gaseous As4, name: tetraarsenic; binary-encounter-Bethe (BEB) theory on Hartree-Fock orbitals with an ωB97M-V threshold (remark: not checked against measurements); electron-impact ionization rate coefficient (Maxwellian electrons, kT = 2 eV): 1.4e-15 m³/s; electron-impact ionization rate coefficient (Maxwellian electrons, kT = 3 eV): 8.9e-15 m³/s; electron-impact ionization rate coefficient (Maxwellian electrons, kT = 5 eV): 4.3e-14 m³/s; electron-impact ionization rate coefficient (Maxwellian electrons, kT = 10 eV): 1.7e-13 m³/s
gas-phase ion-pair formation e⁻ + In(hfac) → In⁺ + hfac⁻ + e⁻, hfac: hexafluoroacetylacetonato; r2SCAN-D4//ωB97X-D3(BJ) (remark: not checked against measurements); thermochemical threshold energy at 0 K: 6.16 eV
diamond (C), lithium at a substitutional site, charge +1, 2 unpaired electrons, Li relaxed off the site; r2SCAN + T-matrix (remark: not checked against measurements; leaves out scattering by the defect's spin or reorientation; rough, as an atom is too loosely held to be harmonic); resonant phonon-scattering frequency: 5.1 THz
Si0.5Ge0.5(100), with OH on each dimer's Si and H on its Ge, on alternate sides of the row, reaction O-H* + SiMe3(NMe2) → O-SiMe3* + HNMe2 (SiMe3(NMe2) = (dimethylamino)trimethylsilane), 1.22 nm² cell; r2SCAN+rVV10 (remark: one random arrangement of the alloy); H-N distance at the transition state (a bond that the reaction forms): 1.04 Å; Si-O distance at the transition state (a bond that the reaction forms): 2.31 Å; O-H distance at the transition state (a bond that the reaction breaks): 1.69 Å; Si-N distance at the transition state (a bond that the reaction breaks): 1.90 Å; lower bound on the transition state's imaginary frequency: 97 cm-1; zero-point correction to the transition-state energy (relative to the separated reactants): 0.12 eV
the gas-phase reaction Ni(MeCp)2 + NH3 → Ni(MeCp)(NH2) + MeCpH; r2SCAN-D4//PBE0-D3(BJ) (remark: not checked against measurements; the saddle lies below the separated products; the barrier from the reactants' complex may be much higher); activation enthalpy at 298 K (one step, from separated reactants): 120.5 kJ/mol
amorphous SiO2 with 4.1 OH per nm², tricarbonyl(1,3-cyclohexadiene)ruthenium adsorbed on a full inhibitor layer of trimethoxy(propyl)silane (bound by Si(nPr)(OMe)3 + H* → SiC5H13O2* + CH4O; 2.8 per nm²), 1.45 nm² cell, gas at 10 Pa; transition-state theory on r2SCAN+rVV10 (remark: not checked against measurements; one patch of a glass that a learned potential made; the slab has a lower form; with estimated vibrations); log10 of the equilibrium fractional coverage by the intact molecule, ignoring reactions (250 °C): -9.2
dissociation of adsorbed MoHOCl3 into adsorbed MoOCl3 and H on Mo(110); r2SCAN+rVV10//rev-vdW-DF2 (remark: this method puts whole depositions too far uphill); reaction energy (each species adsorbed separately): -0.61 eV
GaAs, missing arsenic atom adjacent to an interstitial hydrogen atom, charge -1, spin 1/2, about C1 symmetry, nucleus: H with 1 Ga at 1.58 Å, part of the defect, 2.56 Å from the atom with the most spin; PBEsol on HSE06 geometries (remark: this charge is never the stable one); isotropic ¹H hyperfine coupling a: 8.61 MHz; axial ¹H hyperfine coupling b (A∥ = a + 2b): 4.04 MHz; net spin on the atom (in its Voronoi cell): 0.061 electrons
amorphous oxide of In and Ga in the atomic ratio 1:1, O atom (bonded to 1 In and 2 Ga at 1.85 to 2.10 Å), defect-free, quenched sample 3; HSE06 on r2SCAN geometries (remark: such values missed their lab check; a learned potential made the glass); quadrupole coupling C_Q of ¹⁷O: 5.82 MHz
shorted parallel-plate capacitor made of (0001)-oriented WZ Al0.67Sc0.33N and (111)-oriented, titanium-terminated TiN electrodes, 8 cation planes thick, ordered alloy with zigzag chains of the rarer cation, rock-salt TiN strained to fit the film, abrupt single-domain model, with 1 N added for each outermost cation at its top interface, polarized toward the top interface; RPBE on r2SCAN+rVV10 geometries (remark: not checked against measurements; the electrode is strained by up to 5.6%); shift of the top interface's electron barrier from the stoichiometric interface's: 0.21 eV
amorphous In-Ga-Zn-O (In:Ga:Zn = 2:1:1), Ga atom (bonded to 5 O; 2.44 Å from the defect) at an O vacancy holding two H (charge +2; as one H on metal and a hydroxyl; the missing O was bonded to 4 In; nearest metals In at 2.0 Å, In at 2.3 Å, In at 2.4 Å, In at 2.7 Å and In at 3.6 Å); HSE06 on r2SCAN geometries (remark: such values missed their lab check; a learned potential made the glass); quadrupole coupling C_Q of ⁷¹Ga: 18.8 MHz
rock-salt TiC, missing carbon atom; r²SCAN (remark: not checked against measurements); relaxation volume: 0.7 Å³; slope of the formation energy with tensile biaxial strain in the (001) plane: -16 meV/%; slope of the formation energy with tensile strain under uniaxial stress along [100]: -7 meV/%
melt-quenched amorphous InGaZnO4 (quench rate 3 K/ps), O atom (bonded to 1 In, 1 Ga and 2 Zn at 1.88 to 2.23 Å), defect-free, quenched sample 1; LAK on r2SCAN geometries (remark: such values missed their lab check; a learned potential made the glass); quadrupole coupling C_Q of ¹⁷O: -2.20 MHz
ordered Hf0.5Zr0.5O2 (space group Pc), interstitial lithium diffusion, an ordered alloy, path: the lowest for long-range travel along one line, charge +1; r²SCAN (remark: a rival form or path lies close; not checked against measurements); migration barrier at a hydrostatic volume change of -1.5%: 1.191 eV; migration barrier at a hydrostatic volume change of +1.5%: 1.191 eV; migration barrier at -2% biaxial strain in the (001) plane: 1.203 eV; migration barrier at +2% biaxial strain in the (001) plane: 1.201 eV; migration barrier at -1% strain under uniaxial stress along [100]: 1.200 eV; migration barrier at +1% strain under uniaxial stress along [100]: 1.183 eV
SiO2/Si(110) (model 2), mean line of the regular Si atoms inside the amorphous SiO2 in a stack; PBEsol ΔSCF on HSE06 geometries (remark: one small model of the interface; includes this model's interface dipole); core-level Si 2p binding energy (from the valence band maximum of Si, calibrated to one measured line): 103.33 eV
a (111) superlattice of perovskite SrTiO3 and BaTiO3, 1 and 3 cation planes in turn, stress-free, space group R3m, pseudocubic axes a ≤ b ≤ c; PBEsol on r2SCAN+rVV10 geometries (remark: not checked against measurements); mean Born effective charge of Ti along a: 6.44 e; mean Born effective charge of Ti along b: 6.44 e; mean Born effective charge of Ti along c: 6.45 e; mean Born effective charge of O along a: -3.06 e; mean Born effective charge of O along b: -3.06 e; mean Born effective charge of O along c: -3.06 e